Simulation summary

- alpha-Al2O3 (space group No. 167), Mo_Al, charge +1, spin 1, about C1 symmetry, nucleus: Al with 6 O at 1.85 to 1.97 Å, 3.27 Å from the atom with the most spin: r2SCAN on HSE06 geometries (remark: the isotropic part lacks core polarization) isotropic component of the aluminum-27 hyperfine interaction 7.31 MHz, ²⁷Al anisotropic hyperfine constant b (A∥ = a + 2b) 0.81 MHz
- wurtzite AlN, O_N–O_N center, charge -1, spin 1/2, about C1 symmetry, nucleus: Al with 4 N at 1.87 to 1.90 Å, 3.2 Å from the atom with the most spin: DD-PBE0 on HSE06 geometries (remark: this charge is never the stable one; the isotropic part lacks core polarization) isotropic component of the aluminum-27 hyperfine interaction 28.4 MHz, ²⁷Al anisotropic hyperfine constant b (A∥ = a + 2b) 1.49 MHz